Calculated properties

silicon vacancy near the interface of SiO<sub>2</sub> with the (001) surface of relaxed Si<sub>0.75</sub>Ge<sub>0.25</sub>, 1.2 Å into the Si0.75Ge0.25 from interface 1, at a site bonded to 1 Ge + 1 O + 2 Si | DFT-r2SCAN (remark: one site in one model; shallow levels aren't counted; includes a wider rearrangement of the stack; its rebonding leaves an atom further out short of a bond) | stable charge with the Fermi level at the VBM of Si0.75Ge0.25: 0.00 e | stable charge with the Fermi level at the CBM of Si0.75Ge0.25: -1 e
amorphous Si3N4 with 4.3 NH2 and 4.3 NH per nm², etch step (*N)SiF3 + HF(g) + HF(g) → *NH + HF(g) + SiF4(g) (HF breaking the last Si-N back bond, with a second HF as the proton's relay; once the site has reacted with 2 HF; the site also has a dative bond to *NH2), at the Si that starts bonded to F at 1.61, F at 1.61, F at 1.63, N at 1.73 and N at 2.15 Å, whose 1.73 Å bond breaks, 1.16 nm² cell | r²SCAN+rVV10 (remark: not checked against measurements; one patch of a glass that a learned potential made; one site of one small amorphous model; the surface is metastable, as it has a lower form) | co-adsorption energy of both molecules before reaction (negative if bound): -1.49 eV
non-crystalline In-Ga oxide of metal composition In:Ga = 2:1, O atom (bonded to 4 In; 3.16 Å from the defect) at an O vacancy holding two H (charge +2; as one H on metal and a hydroxyl; the missing O was bonded to 4 In; nearest metals In at 2.1 Å, In at 2.2 Å, In at 2.5 Å, In at 2.6 Å and Ga at 3.6 Å) | LAK on r²SCAN geometries (remark: such values missed their lab check; a learned potential made the glass) | quadrupole coupling C_Q of ¹⁷O: 2.70 MHz
non-crystalline Ga-Zn oxide of metal composition Ga:Zn = 5:1, O atom (bonded to 2 Ga and 1 Zn; 2.69 Å from the defect) at an O vacancy holding one H (charge -1; as H on metal; the missing O was bonded to 3 Ga; nearest metals Ga at 1.6 Å, Ga at 1.7 Å, Ga at 2.2 Å, Ga at 3.2 Å and Ga at 3.3 Å) | LAK on r²SCAN geometries (remark: such values missed their lab check; a learned potential made the glass; metals trap two of the electrons) | quadrupole coupling C_Q of ¹⁷O: 6.21 MHz
bixbyite indium oxide [Ia-3, No. 206], O self-interstitial complexed with interstitial H, spin magnetic moments of 1 and 0 μB in charge states +2 and +1, respectively, metastable in charge state +1 | DD-r²SCAN (remark: the pair isn't bound at some charges; such barriers missed their lab check, and real ones can be far lower) | classical capture barrier from the configuration-coordinate curves (electron capture at charge +2): 0.10 eV | Marcus capture barrier (electron capture at charge +2): 0.18 eV
single Au atom adsorbed on Mo(100) | RPBE (remark: the same calculation in r2SCAN+rVV10 missed its lab check on metal adatoms) | adsorption energy from the free atom (negative if bound): -3.450 eV
clean Si(001)-2×1, band of the antisymmetric Ge-H stretch of GeH2 bonded to two Ge (mixed with the Ge-H stretch of GeH2 bonded to Ge; one mode per cell) at the reacting site after the step Ge2H6(g) → Ge2H5* + H* (at the two atoms of one dimer (bare Ge and bare Ge)), 2.4 nm² cell | rev-vdW-DF2 (remark: the product may have lower forms) | mean length of the stretching bonds: 1.544 Å
gaseous BiH2, name: bismuth dihydride | binary-encounter-Bethe (BEB) theory on G0W0 levels//ωB97X-D3(BJ) (remark: not checked against measurements) | electron energy at the peak of the ionization cross section: 49 eV
bare anatase TiO<sub>2</sub>(101), band of the Mo-O stretch of O bonded to Mo (one mode per cell) at the reacting site after the step MoO2Cl* → MoO2* + Cl* (earlier: MoO2Cl2 dissociates at its bond to Cl), cell area 1.2 nm² | rev-vdW-DF2 (remark: not checked against measurements; the product may have lower forms) | infrared intensity (per cell, field normal to the surface): 66 km/mol
S-substituted N dangling bond (two Al and one Ga back-bond) near the interface of SiO<sub>2</sub> grown on the polar faces of Al<sub>0.25</sub>Ga<sub>0.75</sub>N, 1.0 Å inside Al<sub>0.25</sub>Ga<sub>0.75</sub>N from interface 2, SiO<sub>2</sub>/Al<sub>0.25</sub>Ga<sub>0.75</sub>N on the (000-1) N face | DFT-r2SCAN (remark: one site in one model; not checked against measurements) | passivation reaction energy (negative if exothermic) exchanging atoms with orthorhombic S8 and N2 molecules (Fermi level at mid-gap of Al0.25Ga0.75N): -0.79 eV
non-polar orthorhombic (Pbcn) Hf0.5Zr0.5O2 with N on 3.12% of the anion sites and F on 3.12% of the anion sites, σ = 0, single SQS configuration, Hf<sub>16</sub>Zr<sub>16</sub>O<sub>60</sub>N<sub>2</sub>F<sub>2</sub> | r²SCAN+rVV10 | effective coordination number of Hf: 5.8 | mean bond length of Hf: 2.085 Å | effective coordination number of Zr: 5.7 | mean bond length of Zr: 2.095 Å | effective coordination number of O: 2.9 | mean bond length of O: 2.088 Å
O<sub>2</sub> on GaN(0001) with H bonded to the outermost Ga layer, one free Ga site per four, molecularly adsorbed at 0.95 per nm² | RPBE-D3//r²SCAN+rVV10 (remark: not checked against measurements; the slab has an unscreened polarization field; at best metastable, as a reacted form is lower in r2SCAN+rVV10) | adsorption energy (negative if bound): -0.19 eV